the reaction AlHCl2* → AlCl2* + H* on Cu(111) by RPBE//rev-vdW-DF2 (remark: this method puts whole depositions too far uphill) → ΔE of reaction with adsorbates at infinite separation -0.21 eV
monoclinic (P21/c) ZrO2 with Lu on 6.25% of the cation sites and compensating vacancies on 1.56% of the O sites, stress-free, one quasi-random Zr30Lu2O63 cell by r2SCAN+rVV10 (remark: not checked against measurements) → calculated band-gap energy (counting any defect levels) 3.9 eV
aqueous-phase [Co(HPO$_{4}$)(H$_{2}$O)$_{5}$]+, octahedral, singlet, ligand bound by 1 phosphoryl O, protonated at phosphoryl O; ligand, in any protonation state: phosphate by B3LYP-D4/C-PCM with no outer waters → bond length from Co to the ligand's phosphoryl O 1.871 Å, shortest Co–OH2 bond length 1.915 Å, longest Co–O(H2O) bond 1.953 Å
CNH$_{2}$* dissociation to NH$_{2}$* and C* over Si-terminated tetragonal WSi$_{2}$ (112) by rev-vdW-DF2 (remark: not checked against measurements; the surface itself rearranges) → ΔE of reaction with adsorbates at infinite separation -0.51 eV
interstitial Ge impurity in hydrogenated silicon carbonitride dielectric (amorphous SiCN:H, [H] = 39 at.%), q = +2, ensemble mean over amorphous models, lowest-energy site in each by r²SCAN (remark: the glass is a bond-switching model) → Q$_{B}$(Ge) 0.97 e, total magnetic moment 0 μB
decomposition of surface-bound CH$_{3}$C(O)NCH to surface-bound CH$_{3}$C(O)NC and hydrogen adatom on Co(0001) by rev-vdW-DF2 (remark: this method missed its lab check) → forward activation barrier from the adsorbed reactant 0.42 eV
TiSi2 (space group Cmcm), Cl on Si's site, the 4c Si site whose nearest neighbor is Si at 2.38 Å by PBEsol + defect scattering theory (remark: not checked against measurements) → average residual resistivity per at.% over crystal directions, dilute limit 16.6 μΩ cm per at.%
O vacancy occupied by two H in amorphous In-Ga-Zn oxide with In:Ga:Zn = 2:1:1, site average, E$_{F}$ at the conduction-band edge, referenced to ½O$_{2}$ and ½H$_{2}$ by r²SCAN (remark: a learned potential made the glass; not checked against measurements) → defect formation energy, q = +2 2.48 eV, defect formation energy, q = 0 4.10 eV
gas-phase reaction Si(NMe2)3(acac) → Si(NMe2)2(acac) + NMe2, acac: acetylacetonato by a collision-limit estimate on CCSD(T)//PBE0-D3(BJ) (remark: not checked against measurements) → maximum possible log10 k∞ at 200 °C, k∞ in s⁻¹ -3.3, maximum possible log10 k∞ at 300 °C, k∞ in s⁻¹ 0.7, maximum possible log10 k∞ at 400 °C, k∞ in s⁻¹ 3.5
bare W(110), reaction Hf(MeCp)2Me2 → Hf(MeCp)Me2* + MeCp* (Hf(MeCp)2Me2 = dimethylbis(methylcyclopentadienyl)hafnium), 1.13 nm² cell by rev-vdW-DF2//r2SCAN+rVV10 (remark: not checked against measurements; other bonds change too) → E(adsorbed products) − E(separated reactants) -1.97 eV
wurtzite GaN co-doped with Ca (4.17% of cation sites) and Zr (4.17% of cation sites), fully relaxed, one Ga$_{44}$Ca$_{2}$Zr$_{2}$N$_{48}$ SQS, lowest unconstrained polarization switching pathway found for 48 f.u. by r²SCAN (remark: not checked against measurements) → switching barrier E$_{b}$ 101.4 meV per formula unit
non-crystalline In–Ga–Zn oxide with [In]:[Ga]:[Zn] = 1:1:2, In atom (bonded to 6 O at 2.11 to 2.32 Å), sample 4, generated by quenching, no defect introduced by LAK on r2SCAN geometries (remark: such values missed their lab check, which had only other elements; a learned potential made the glass) → ¹¹⁵In quadrupole coupling C_Q (eQV_zz/h) 169 MHz
amorphous InGaZnO4 (cooled at 270 K/ps), Ga atom (bonded to 5 O; 3.76 Å from the defect) at interstitial H (charge -1; as a hydroxyl; nearest metals Ga at 2.5 Å, In at 2.7 Å, Zn at 3.0 Å, In at 3.4 Å and In at 3.5 Å) by r²SCAN (remark: not checked against measurements; a learned potential made the glass; it may ionize in a larger cell; metals trap two of the electrons, and in HSE06 such forms are almost never as stable as charge +1; without the cell's charged background, about 0.2 eV higher per unit of positive charge; with the core hole its sign may differ) → initial-state Ga 1s core-level shift (CLS) from the mean Ga binding energy in the defect-free film -0.21 eV, Ga 1s binding energy shift in the initial-state approximation, relative to the same atom without the defect -0.20 eV
gas-phase electron–SiClI$_{3}$ collision process yielding the SiI$_{3}$⁺ fragment ion, a neutral Cl atom and 2 free electrons by PBE0-D3(BJ)//ωB97X-D3(BJ) (remark: not checked against measurements) → thermochemical threshold at 0 K 11.47 eV
SiC (space group F-43m), Ge on C's site at the intrinsic stacking fault on (111), charge 0 by r2SCAN (VASP) → Q$_{Bader}$(Ge), site nearest the fault plane -1.9 e, d$_{min}$(Ge–Si) at the site closest to the fault plane 2.164 Å, distance of the Ge atom from its nominal position when occupying the site nearest the fault plane 0.01 Å, net atomic charge of Ge from Bader analysis, far from the fault -1.9 e, shortest nearest-neighbour distance d(Ge–Si) at a site remote from the fault 2.161 Å, off-site shift Δr(Ge) at a site remote from the fault 0.00 Å
Zn-substituted perovskite SrTiO$_{3}$ (1 Zn on Sr sites per 4 formula units), stress-free, space group Pm, pseudocubic axes a ≤ b ≤ c by PBEsol (remark: the same calculation in r2SCAN+rVV10 missed its lab check; the cell is polar, so this may be a frozen ferroelectric's response; omits the quantum motion that keeps real SrTiO3 non-polar) → soft TO mode frequency for E ∥ a 106 cm⁻¹, ω$_{soft}$ (E ∥ b) 99 cm⁻¹, polar soft-mode frequency ω$_{SM}$ along c 175 cm⁻¹, soft-mode fraction of the ionic dielectric constant along a 0.14, soft-mode share of the b-axis lattice permittivity 0.32, fraction of the c-axis ionic permittivity due to the soft mode 0.21
gas-phase ion-pair formation e⁻ + Hf(NH2)(NMe2)2 → Hf(NMe2)2⁺ + NH2⁻ + e⁻ by r2SCAN-D4//ωB97X-D3(BJ) (remark: not checked against measurements) → thermochemical threshold at 0 K 9.43 eV
interstitial Mo in amorphous HfSiO$_{4}$, total charge 0, sample mean over the set of cells by r²SCAN (remark: a learned potential made the glass; an electronic state is unsure; charge or spin leaves the guest in some cells) → atoms-in-molecules charge of Mo at the migration TS 0.70 e, total magnetization at the diffusion saddle point 2.7 μB, minimum Mo–neighbour separation at the saddle point of the migration path 2.16 Å, network deformation energy of the glass in the activated state of the diffusion hop 1.44 eV
the fourth transition state in the aqueous cleavage of the Si-O bond of Si(OSiH3)F2-OSiH3 (a cluster model of SiO2) by HF, 6 further explicit waters, etchant at 1 mol/L, associative path; at this point: Si-O breaks by B3LYP-D4/C-PCM → distance between the central Si and the leaving O 2.926 Å, unsigned wavenumber of the imaginary mode 59 cm⁻¹
supported cluster of 5 palladium atoms on bare β-Mo$_{2}$N(001), most stable isomer not lying flat on the surface by PBEsol → min. d(Pd–Pd), intracluster 2.53 Å, d$_{min}$ to surface N 2.02 Å, Q$_{Bader}$ of the cluster -1.21 e, cluster net spin magnetic moment from Hirshfeld analysis 0.0 μB, E$_{adh}$, frozen free-cluster reference (positive = bound) 10.94 eV
Y$_{2}$O$_{3}$ with an amorphous structure, reaction Y-O + H2O → Y-OH + H-O of one molecule with one Y-O bond, at one 2.27 Å bond picked for a low product and as typical, with the attacked Y bonded to 7 O, and the leaving O to 4 Y at angles of 93°, 123° and 133° to the bond by r2SCAN on r2SCAN+rVV10 geometries (remark: barely checked against measurements; a learned potential made the glass; other bonds change too; probably about 0.2 eV too low, to judge by coupled cluster on molecules; the search is unsure in glasses with a metal; the attacked bond doesn't fully break) → energy of the transition state with respect to the separated reactants (free molecule and glass) 1.08 eV, activation barrier ΔE‡ referenced to the molecule's most stable precursor state at the bond 0.45 eV
gaseous SiCl2(NiPr2), name: dichloro(diisopropylamido)silicon by binary-encounter-Bethe (BEB) theory on Hartree-Fock orbitals with an ωB97M-V threshold (remark: not checked against measurements) → total cross section for ionization by electron impact at 8 eV 0.0766 Å², total cross section for ionization by electron impact at 10 eV 0.365 Å², total cross section for ionization by electron impact at 12 eV 0.781 Å², total cross section for ionization by electron impact at 15 eV 2.72 Å², total cross section for ionization by electron impact at 20 eV 8.53 Å², total cross section for ionization by electron impact at 30 eV 17.2 Å²
the gas-phase dissociation SnCl3(OPh)⁺ → SnCl2(OPh)⁺ (rearranged) + Cl by ωB97M-V//ωB97X-D3(BJ) (remark: not checked against measurements) → dissociation energy at 0 K 2.69 eV
cyclic C(CHCH$_{3}$)CHCHCHCH adsorbed on the Ir(211) surface by detailed balance with unit sticking on optB88-vdW//rev-vdW-DF2 (remark: the same calculation in rev-vdW-DF2 missed its lab check on binding energies) → log10 of the desorption rate constant in s⁻¹ at 200 °C -20.6, log10 of the desorption rate constant in s⁻¹ at 300 °C -13.6, log10 of the desorption rate constant in s⁻¹ at 400 °C -8.8